Compound; Case; Theory; Remark; Result
pristine Pt(111); ordered monolayer of the phosphonic acid C8H19O3P (R-PO(OH)2 → RPO3* + H2, R = octyl), 3.75 molecules per nm², 1 per cell; rev-vdW-DF2; -; "tail gauche bond count 0 per cell; mean molecule–substrate bond count 3 per molecule; average O–Pt bond length (molecule–surface) 2.08 Å"
uncoated GaN(10-10) substrate; ordered monolayer of the carboxylic acid C19H38O2 (R-COOH → RCOO* + H*, R = octadecyl, H* on a surface anion), 3.04 molecules per nm², 1 per cell; rev-vdW-DF2; -; "tail gauche bond count 0 per cell; mean molecule–substrate bond count 2 per molecule; average O–Ga bond length (molecule–surface) 1.98 Å"
bare ZrN(100); ordered monolayer of the phosphonic acid C18H39O3P (R-PO(OH)2 → RPO3H* + ½ H2, R = octadecyl), 3.18 molecules per nm², 1 per cell; rev-vdW-DF2; -; "tail gauche bond count 0 per cell; mean molecule–substrate bond count 2 per molecule; average O–Zr bond length (molecule–surface) 2.21 Å"
bare Ta(110); ordered monolayer of the amine C8H19N (R-NH2 → RNH2*, R = octyl), 4.35 molecules per nm², 1 per cell; rev-vdW-DF2; -; "tail gauche bond count 0 per cell; mean molecule–substrate bond count 1 per molecule; length of the bond between the molecule's nitrogen atom and the surface tantalum atom 2.34 Å"
uncoated NiAl(110) substrate; ordered monolayer of the alkyne C20H38 (R-C≡CH → RCC* + ½ H2, R = octadecyl), 3.46 molecules per nm², 2 per cell; rev-vdW-DF2; -; "tail gauche bond count 0 per cell; mean molecule–substrate bond count 4.5 per molecule; average C–Ni bond length (molecule–surface) 2.01 Å; average C–Al bond length (molecule–surface) 2.27 Å"
hydroxylated monoclinic ZrO2(-111) with 4.5 bridging OH per nm²; ordered monolayer of the aminosilane C22H49NSi (O-H* + R-SiMe2(NMe2) → O-SiMe2R* + HNMe2, R = octadecyl), 2.25 molecules per nm², 1 per cell; rev-vdW-DF2; includes a rearrangement of the surface; "tail gauche bond count 0 per cell; mean molecule–substrate bond count 1 per molecule; length of the bond between the molecule's silicon atom and the surface oxygen atom 1.66 Å"
bare rutile GeO2(110); ordered monolayer of the thiol C10H5F17S (R-SH → RS* + H*, R = 1H,1H,2H,2H-perfluorodecyl, H* on a surface anion), 2.8 molecules per nm², 1 per cell; rev-vdW-DF2; sensitive to the slab's thickness; "tail gauche bond count 0 per cell; mean molecule–substrate bond count 1 per molecule; length of the bond between the molecule's sulfur atom and the surface germanium atom 2.30 Å"
bare RuAl(110); ordered monolayer of the carboxylic acid C13H26O2 (R-COOH → RCOO* + ½ H2, R = dodecyl), 3.19 molecules per nm², 2 per cell; rev-vdW-DF2; r2SCAN+rVV10's magnetism here may be an artefact; "tail gauche bond count 0 per cell; mean molecule–substrate bond count 2 per molecule; length of the bond between the molecule's oxygen atom and the surface aluminum atom 1.88 Å; average O–Ru bond length (molecule–surface) 2.13 Å"